formula  symmetry  case  functional  remark  result
tetragonal TiRh5Ga4  P4/mmm  (101)-oriented surface, 11.5 Å thick  DFT-HSE06  -  density of states within about 0.2 eV of the Fermi level 0.338 states/eV per atom
MgZrCo2  Fm-3m  (110) surface, 8.6 Å film  v2-sregTM  -  density of states within about 0.2 eV of the Fermi level 0.722 states/eV per atom
tetragonal CaCoSi  P4/nmm  (100)-oriented surface, 17.4 Å thick  MS-PBEl  -  density of states within about 0.2 eV of the Fermi level 0.675 states/eV per atom
hexagonal La2PdAgGe2  P-6m2  (11-20)-oriented surface, 8.8 Å thick  DFT-r2SCAN  -  density of states within about 0.2 eV of the Fermi level 0.784 states/eV per atom
tetragonal Rh3Cu4  I4/mmm  (110)-oriented surface, 9.4 Å thick  DFT-PBEsol  -  density of states within about 0.2 eV of the Fermi level 1.323 states/eV per atom
monoclinic La8Ag2Al  C2/m  (110)-oriented surface, 9.8 Å thick  DFT-HSE06  -  density of states within about 0.2 eV of the Fermi level 0.996 states/eV per atom
tetragonal HfZrSn  P4/nmm  (001)-oriented surface, 7.9 Å thick  DFT-PBEsol  -  density of states within about 0.2 eV of the Fermi level 0.698 states/eV per atom
monoclinic BaInGa2Ge  C2  (100)-oriented surface, 7.2 Å thick  DFT-PBEsol  doubtful  density of states within about 0.2 eV of the Fermi level 0.364 states/eV per atom
CsCo2S2  I4/mmm  (101) surface, 7.1 Å film  DFT-PBEsol  -  density of states within about 0.2 eV of the Fermi level 0.657 states/eV per atom; largest spin moment on one atom 0.000 μB
Sc2TiNbGe2  P-4m2  -  r²SCAN+SOC  -  density of states within about 0.2 eV of the Fermi level 0.725 states/eV per atom
In2Se  P-3m1  (11-20) surface, 8.1 Å film  DFT-r2SCAN  -  density of states within about 0.2 eV of the Fermi level 0.059 states/eV per atom
monoclinic Mg2YGa4  C2/c  (001)-oriented surface, 8.7 Å thick  DFT-PBEsol  -  density of states within about 0.2 eV of the Fermi level 0.563 states/eV per atom
monoclinic Mg2Au2Ag3  C2/m  (100)-oriented surface, 13.2 Å thick  DFT-r2SCAN  -  density of states within about 0.2 eV of the Fermi level 0.273 states/eV per atom
orthorhombic Ti3Ge  Cmcm  (100)-oriented surface, 9.0 Å thick  WC  -  density of states within about 0.2 eV of the Fermi level 1.256 states/eV per atom
CaNi4Sn2  I4/mcm  (101) surface, 5.4 Å film  r²SCAN+rVV10+SOC  -  density of states within about 0.2 eV of the Fermi level 0.762 states/eV per atom
orthorhombic ScZr2In3  Cmmm  -  DFT-PBEsol  -  density of states within about 0.2 eV of the Fermi level 0.779 states/eV per atom; shear modulus (Hill average) 48.35 GPa; Young's modulus (Hill average) 123.7 GPa; Poisson's ratio (Hill average) 0.279; longitudinal speed of sound in a polycrystal 4.606 km/s; transverse speed of sound in a polycrystal 2.550 km/s
WAl  -  (001) surface slab, parent-cubic {100} orientation, thickness of about 12 Å, with replacement of the outermost aluminum by copper  WC  -  density of states within about 0.2 eV of the Fermi level 1.002 states/eV per atom
cubic BaSrPdAg  F-43m  (110)-oriented surface, 10.8 Å thick  DFT-HSE06  doubtful  density of states within about 0.2 eV of the Fermi level 0.565 states/eV per atom
tetragonal Y2TeSe  P4mm  (110)-oriented surface, 8.7 Å thick  DFT-HSE06  -  density of states within about 0.2 eV of the Fermi level 0.346 states/eV per atom
cubic RhZnSb  F-43m  (110)-oriented surface, 17.1 Å thick  DFT-HSE06  -  density of states within about 0.2 eV of the Fermi level 0.427 states/eV per atom
tetragonal TiNi3Zn2  P4/mmm  -  WC  -  density of states within about 0.2 eV of the Fermi level 0.687 states/eV per atom
orthorhombic La3Pd3Ge  Imm2  (010)-oriented surface, 4.3 Å thick  DFT-PBEsol  -  density of states within about 0.2 eV of the Fermi level 0.922 states/eV per atom
tetragonal Fe3Co2Pd  P4/mmm  (101)-oriented surface, 10.4 Å thick  DFT-PBEsol  -  density of states within about 0.2 eV of the Fermi level 0.686 states/eV per atom; spin polarisation near the Fermi level -53.55 %; largest spin moment on one atom 2.973 μB
YScAs  P4/nmm  (100) surface, 8.1 Å film  DFT-HSE06  -  density of states within about 0.2 eV of the Fermi level 0.676 states/eV per atom